DFT results

hexagonal Ba3AcIr2O9 [P63/mmc] | DFT (r2SCAN) | mean Bader basin volume (Ba): 24.0 Å³ | mean Bader basin volume (Ac): 20.9 Å³ | mean Bader basin volume (Ir): 11.2 Å³ | mean Bader basin volume (O): 13.8 Å³
triclinic Li4CrVTe2O12 [P1] | DFT (r2SCAN) | field gradient Vzz (Cr): 1.89 ×10²¹ V/m² | field gradient's asymmetry (Cr): 0.48 | quadrupole coupling size (Cr): 6.87 MHz | highest NQR line (Cr): 3.56 MHz | field gradient Vzz (V): -2.82 ×10²¹ V/m² | field gradient's asymmetry (V): 0.27
orthorhombic Sc4ZrAu5 [Pmmm] | DFT (r2SCAN) | sizes of spin moments (with spin-orbit coupling, Zr): 0.50 μB | net spin moment (with spin-orbit coupling): 0.81 μB per formula unit
tetragonal Sr2AgBi [P4/mmm] | r²SCAN+rVV10 | mean Bader basin volume (Sr): 21.1 Å³ | mean Bader basin volume (Ag): 37.2 Å³ | mean Bader basin volume (Bi): 47.4 Å³
Ag3SnF8 [C222] | DFT (r2SCAN) | electrons per atom (filled shells, Ag 4d): 9.7 | band centre from the Fermi level (filled shells, Ag 4d): -1.84 eV | electrons per atom (filled shells, Sn 5s): 0.5 | band centre from the Fermi level (filled shells, Sn 5s): -8.06 eV | electrons per atom (filled shells, Sn 5p): 0.7 | band centre from the Fermi level (filled shells, Sn 5p): -5.85 eV
cubic Cs4CaU3O12 [Im-3m] | r²SCAN shifted to the HSE06 gap | onset of direct absorption at 10 per μm: 4.07 eV | direct absorption at 589 nm: 0.00 per μm | efficiency of an ideal solar cell 0.5 μm thick by direct absorption: 0.3 %
Ca2Rh3As2 [C2/m] | DFT (r2SCAN) | mean Bader charge (Ca): 1.38 e | mean Bader charge (Rh): -0.58 e | mean Bader charge (As): -0.50 e
monoclinic TlOsTaO6 [Cm] | hybrid DFT (HSE06) | computed band gap: 0.86 eV
tetragonal Tl3Re2OCl10 [I4/mmm] | r²SCAN+rVV10 | mean Bader charge (Tl): 0.81 e | mean Bader charge (Re): 2.04 e | mean Bader charge (O): -0.92 e | mean Bader charge (Cl): -0.56 e
monoclinic Rb2Cr2US6 [C2/m] | r²SCAN+rVV10 shifted to the HSE06 gap | computed onset above band gap: 0.11 eV | onset of direct absorption at 10 per μm: 2.86 eV | direct absorption at 589 nm: 1.4 per μm | efficiency of an ideal solar cell 0.5 μm thick by direct absorption: 19.7 %
monoclinic BaEuSiS4 [P21/m] | r²SCAN+rVV10 shifted to the HSE06 gap | computed onset above band gap: 0.06 eV | onset of direct absorption at 10 per μm: 5.85 eV | direct absorption at 589 nm: 0.00 per μm | efficiency of an ideal solar cell 0.5 μm thick by direct absorption: 15.2 %
monoclinic La3RhGa [C2/m] | DFT (r2SCAN) | electrons per atom (filled shells, La 5d): 2.1 | band centre from the Fermi level (filled shells, La 5d): -1.56 eV | electrons per atom (filled shells, La 4f): 0.2 | band centre from the Fermi level (filled shells, La 4f): -1.44 eV | electrons per atom (filled shells, Rh 4d): 8.3 | band centre from the Fermi level (filled shells, Rh 4d): -2.58 eV
TlNiAsO4 [R-3] | r²SCAN+U | Neel temperature: 14 K | mean field temperature: 31 K | Curie Weiss temperature: -9.4 K | magnon bandwidth: 9.9 meV | fastest magnon speed: 4.0 km/s
monoclinic Ca5Si4 [C2/m] | DFT (r2SCAN) | states at the Fermi level: 0.34 per eV per atom
La2Pd3PtGa4 [P-4m2] | DFT (r2SCAN) | mean Bader basin volume (La): 21.8 Å³ | mean Bader basin volume (Pd): 21.8 Å³ | mean Bader basin volume (Pt): 23.8 Å³ | mean Bader basin volume (Ga): 15.7 Å³
triclinic Na2PdIrF8 [P-1] | DFT (r2SCAN) | electrons per atom (filled shells, Pd 4d): 8.4 | band centre from the valence band top (filled shells, Pd 4d): -1.12 eV | electrons per atom (filled shells, Ir 5d): 6.4 | band centre from the valence band top (filled shells, Ir 5d): -3.52 eV | electrons per atom (filled shells, F 2p): 5.6 | band centre from the valence band top (filled shells, F 2p): -4.60 eV
monoclinic K7Fe4Te8 [Cc] | r²SCAN+rVV10 | electrons per atom (filled shells, Te 5p): 5.0 | band centre from the valence band top (filled shells, Te 5p): -1.93 eV
triclinic Ba2SmMoO6 [P-1] | hybrid DFT (HSE06) (remark: 4f levels left out) | computed least direct gap: 1.29 eV
tetragonal RhPd3In4 [P4/mmm] | DFT (r2SCAN) | plasma frequency: 6.09 eV | rms Fermi velocity: 8.10 ×10⁵ m/s | resistivity times mean free path: 11.5 ×10⁻¹⁶ Ω m² | lowest plasma frequency: 5.94 eV | highest plasma frequency: 6.16 eV | resistivity times mean free path along best axis: 10.9 ×10⁻¹⁶ Ω m²
cubic SmCu3Fe4O12 [Im-3] | r²SCAN+U | mean Bader charge (Sm): 2.21 e | mean Bader charge (Cu): 1.28 e | mean Bader charge (Fe): 1.93 e | mean Bader charge (O): -1.15 e
tetragonal MoPt5Zn4 [P4/mmm] | DFT (r2SCAN) | volume: 14.4 Å³/atom
orthorhombic C7H3NO4Zn [Pna21] | r²SCAN+rVV10 | shear modulus: 11.6 GPa | Young's modulus: 30.8 GPa | Poisson ratio: 0.32 | density: 2.22 g/cm³ | hydrostatic bulk modulus: 23.2 GPa | universal anisotropy index: 4.2
Tl3WBr2Cl6 [P-1] | r²SCAN+U+rVV10 | magnetisation: 0.032 T
trigonal Y3ZnIn2 [P-3m1] | DFT (r2SCAN) | bulk modulus: 64 GPa